First-principles data

[HSE06 (partly with r²SCAN force constants) + T-matrix and Boltzmann transport] 4H-SiC, Se_C, 4H, hexagonal carbon site, +2 charge state, defect density 1e20 cm⁻³, electron-phonon scattering neglected (remark: the same calculation in r2SCAN missed its lab check on dopants that give free carriers): average phonon-defect relaxation rate 1/τ at 2 THz, mass mismatch only = 0.47 ns⁻¹, average phonon-defect relaxation rate 1/τ at 3 THz, mass mismatch only = 3.1 ns⁻¹, average phonon-defect relaxation rate 1/τ at 4 THz, mass mismatch only = 15 ns⁻¹, average phonon-defect relaxation rate 1/τ at 6 THz, mass mismatch only = 240 ns⁻¹, average phonon-defect relaxation rate 1/τ at 8 THz, mass mismatch only = 110 ns⁻¹, average phonon-defect relaxation rate 1/τ at 12 THz, mass mismatch only = 64 ns⁻¹